Experiment gives HgS (α (cinnabar), P3121) a bulk modulus of 19.4 GPa (298 K). beta-mercuric sulfide (F4̄3m) was studied in PET-OMat-S (machine-learned potential), where its compression modulus equals 47 GPa.
GaTaO₄ (gallium orthotantalate) (I4₁/amd) was studied in r2SCAN, where its compression modulus equals 258 GPa.